When C₄GeSi₃ (P4̄m2) (ε_[001] = +1.5%, uniaxial) is calculated with GFN1-xTB (tight binding), the E_strain is 1.915 meV per atom and the stress along the uniaxial loading direction (positive for tension) is 3.582 GPa. When zinc-blende SZn (F4̄3m) (strained +4.5% in shear between [110] and [001]) is calculated with r2SCAN meta-GGA, the E_strain is 6.225 meV per atom and the shear stress τ is 2.297 GPa. We ran r2SCAN+D4 on fluorite CaF₂ (ε_[110] = -1%, uniaxial) and found that its E_strain is 0.442 meV per atom and its stress along the uniaxial loading direction (positive for tension) is -1.061 GPa. When WSTe (P-3m1) (+2.4% biaxial strain in the (0001) plane) is calculated with PET-MAD-S 1.6+D3(BJ) (machine-learned potential), the E_strain is 13.05 meV per atom and the direction-averaged in-plane stress σip (positive for tension) is 3.902 GPa. We ran DFT (PBEsol) on CdSb₂Sn (I4̄2d) ((100)-plane biaxial strain: +1.2%) and found that its E_strain is 1.489 meV per atom and its direction-averaged in-plane stress σip (positive for tension) is 0.585 GPa. When I₆LuSb (C2) ((001)-plane biaxial strain: -1%) is calculated with rVV10, the E_strain is 0.886 meV per atom and the direction-averaged in-plane stress σip (positive for tension) is -0.352 GPa. When Lu₂O₇Si₂ (C2/m) ((100)-plane biaxial strain: +3%) is calculated with DFT (PBEsol), the E_strain is 14.68 meV per atom and the direction-averaged in-plane stress σip (positive for tension) is 6.272 GPa. When BSe (R-3m) (+2% biaxial strain in the (0001) plane, other dimensions held) is calculated with r2SCAN+rVV10, the E_strain is 11.06 meV per atom and the direction-averaged in-plane stress σip (positive for tension) is 5.296 GPa. When GaAlSSe2 (Cc) (-4.5% biaxial strain in the (001) plane) is calculated with DFT-LDA, the E_strain is 34.00 meV per atom and the direction-averaged in-plane stress σip (positive for tension) is -5.953 GPa. We ran PET-MAD-S 1.6 (machine-learned potential) on GeIn₂Te (I4̄2d) ((001)-plane biaxial strain: -0.8%) and found that its E_strain is 0.720 meV per atom and its direction-averaged in-plane stress σip (positive for tension) is -0.446 GPa. When Li₃PSe₃Te (Cm) ((100)-plane biaxial strain: +0.75%) is calculated with PET-MAD-S 1.6+D3(BJ) (machine-learned potential), the E_strain is 0.468 meV per atom and the direction-averaged in-plane stress σip (positive for tension) is 0.423 GPa. We ran PET-OMat-S (machine-learned potential) on AlN (F-43m) (+0.75% uniaxial strain along [111]) and found that its E_strain is 0.723 meV per atom and its stress along the uniaxial loading direction (positive for tension) is 2.968 GPa. When Ga2PAs (P3m1) (+1.12% shear strain between [11-20] and [1-100]) is calculated with DFT (PBEsol), the E_strain is 0.405 meV per atom and the shear stress τ is 0.542 GPa. We ran rVV10 on beta-GaSe (P6₃/mmc) (+1.5% axial strain along [11̄00] at fixed cross-section) and found that its E_strain is 1.514 meV per atom and its stress along the uniaxial loading direction (positive for tension) is 1.240 GPa. We ran r2SCANh+SOC on GaIn₄P₃Sb₂ (R3m) (+1.6% biaxial strain in (112̄0), no Poisson relaxation) and found that its E_strain is 6.529 meV per atom and its direction-averaged in-plane stress σip (positive for tension) is 2.220 GPa. We ran DFT (PBEsol) on chalcopyrite As₂MgSi (I4̄2d) ((100)-plane biaxial strain: +0.8%) and found that its E_strain is 0.778 meV per atom and its direction-averaged in-plane stress σip (positive for tension) is 0.684 GPa. When Al₄As₃P (P4̄m2) ((001)-plane biaxial strain: +1%) is calculated with GFN1-xTB (tight binding), the E_strain is 1.091 meV per atom and the direction-averaged in-plane stress σip (positive for tension) is 0.800 GPa. We ran DFT (PBEsol) on zinc-blende BeS (F4̄3m) (ε_[001] = -2%, uniaxial) and found that its E_strain is 2.245 meV per atom and its stress along the uniaxial loading direction (positive for tension) is -2.373 GPa. When CdHgS₂ (I4̄2d) (+1.5% biaxial strain in (100), no Poisson relaxation) is calculated with SevenNet-0+D3(BJ) (machine-learned potential), the E_strain is 4.056 meV per atom and the direction-averaged in-plane stress σip (positive for tension) is 1.605 GPa. When MgTe (Fm3̄m) ((001)-plane biaxial strain: +1.5%) is calculated with DFT (PBEsol), the E_strain is 3.475 meV per atom and the direction-averaged in-plane stress σip (positive for tension) is 1.529 GPa. When Cs2MgI2Cl2 (I4/mmm) (-0.75% uniaxial strain along [100]) is calculated with r2SCAN meta-GGA, the E_strain is 0.133 meV per atom and the stress along the uniaxial loading direction (positive for tension) is -0.152 GPa. We ran r2SCAN meta-GGA on Mg3CdS4 (P-43m) (-2.25% uniaxial strain along [001]) and found that its E_strain is 1.112 meV per atom and its stress along the uniaxial loading direction (positive for tension) is -0.630 GPa. When PdPtTa₂ (Cmmm) ((001)-plane biaxial strain: +1.5%) is calculated with BLYP (remark: doubtful), the E_strain is 9.024 meV per atom. When AuCuI₄RbTl (C2) (ε_[100] = -0.5%, uniaxial) is calculated with DFT (PBEsol), the E_strain is 0.061 meV per atom and the stress along the uniaxial loading direction (positive for tension) is -0.110 GPa. When CSi₃ (P4̄m2) ((001)-plane biaxial strain: +0.8%) is calculated with PET-OMat-S (machine-learned potential), the E_strain is 1.044 meV per atom and the direction-averaged in-plane stress σip (positive for tension) is 1.327 GPa. When AtH₂Na₃ (I4/mmm) ((001)-plane biaxial strain: +1%) is calculated with r2SCAN meta-GGA, the E_strain is 0.736 meV per atom and the direction-averaged in-plane stress σip (positive for tension) is 0.537 GPa. When wurtzite BP ((0001)-plane biaxial strain: -1%) is calculated with r2SCAN meta-GGA, the E_strain is 3.753 meV per atom and the direction-averaged in-plane stress σip (positive for tension) is -5.071 GPa. When CuLa₃Se₇Sn (P6₃) (-4.5% axial strain along [112̄0] at fixed cross-section) is calculated with r2SCAN+rVV10, the E_strain is 17.36 meV per atom and the stress along the uniaxial loading direction (positive for tension) is -4.832 GPa. We ran BLYP on GaAlB2P4 (Pm) (-2.4% biaxial strain in the (100) plane) and found that its E_strain is 14.90 meV per atom and its direction-averaged in-plane stress σip (positive for tension) is -6.114 GPa. We ran MS0 on Si₇Sn (R3m) ((0001)-plane biaxial strain: -2%) and found that its E_strain is 12.43 meV per atom and its direction-averaged in-plane stress σip (positive for tension) is -4.647 GPa. When AlInMo₂O₈ (P3̄m1) (+1% biaxial strain in (0001), no Poisson relaxation) is calculated with PET-OMAD-S (machine-learned potential), the E_strain is 1.870 meV per atom and the direction-averaged in-plane stress σip (positive for tension) is 1.812 GPa. We ran DFT (PBEsol) on Li₃N (Pm3̄m) (+3% axial strain along [001] at fixed cross-section) and found that its E_strain is 3.671 meV per atom and its stress along the uniaxial loading direction (positive for tension) is 3.021 GPa.